Computed values

cubic BN(110) (F-43m), 10.3 Å film by LDA → E_vac − E_VBM 6.95 eV